LaMg5Ag2 [Immm, no. 71] | DFT-r2SCAN | λ_e-ph: 0.38 | relative contribution of the three lowest phonon branches to λ: 35 % | superconducting transition temperature: 0.13 K | anisotropic T_c: 0.14 K | McMillan T_c: 0.16 K | Allen-Dynes superconducting critical temperature: 0.16 K